ordered Cs$_{0.5}$K$_{0.5}$ZnP (space group No. 164), with the lattice vectors of CsKZn$_2$As$_2$ by HSE06 => calculated bandgap energy 1.30 eV